Simulation summary

Calculations on the reaction RuCpEt(CO)2 → Ru(C5H5)(CO)2* + Et* (RuCpEt(CO)2 = dicarbonyl(cyclopentadienyl)(ethyl)ruthenium) at a full inhibitor layer of bis(dimethylamino)dimethylsilane (bound by SiMe2(NMe2)2 → SiC4H12N* + C2H6N*; 1.1 per nm²) on pristine (100) surface of TiN (1.78 nm² cell) with r2SCAN+rVV10 (remark: its electronic state is in doubt; other bonds change too; the inhibitors move aside, over an unknown barrier) yield a net Bader charge of the reacting Ti atom at the TS of 1.85 e, a net Bader charge of the reacting Ru atom at the TS of 0.69 e and a net Bader charge of the reacting C atom at the TS of -0.22 e.